a bilayer of GaSe-type GaInS2 (S-Ga-In-S from the bottom) on HfSe2 in AbC AbbA stacking (sites lettered from the bottom, anions in capitals, strained to a common lattice) was studied in HSE06 on r2SCAN+rVV10 geometries (remark: not checked against measurements), where its Γ-point valence band edge referenced to the upper vacuum level equals -6.448 eV, its layer-projected weight of the valence band maximum (VBM) on layer 1 from the bottom equals 100 %, its layer-projected weight of the valence band maximum (VBM) on layer 2 from the bottom equals 0.00 %, its conduction band minimum at M relative to the top vacuum level equals -5.251 eV, its proportion of the conduction-band-edge state localised in layer 1 from the bottom equals 99 % and its proportion of the conduction-band-edge state localised in layer 2 from the bottom equals 1 %.